Simulation summary

HSE06@PBE run on zinc-blende Si0.5Ge0.5, at p = 3 GPa finished: calculated Eg (direct) = 3.158 eV
HSEsol run on AgTe [P63mc] finished: calculated E_gap = 0.00 eV [observed: AgTe (orthorhombic, Pnma): band gap = 0.73 eV]